DFT results

| formula | space group | functional | enthalpy of mixing ΔH_mix from the P63mc end members PbAt2 and PbI2 [meV/atom] |
|---|---|---|---|
| PbAtI | Cm, #8 | BEEF-vdW | 0.165 |